First-principles data

Within GGA-PBE, the rhombohedral Sb(11$\bar{2}$0) surface (6.6 Å film) is found to have a surface energy of 0.39 J/m2.